We ran DFT (r2SCAN) on Li3InV2O8 (space group C2/m) and found that its net moment is 0.00 μB per atom. When CsNdSe2 (space group R-3m) is calculated with r2SCAN+rVV10 (remark: 4f moments left out), the net moment is 0.00 μB per atom.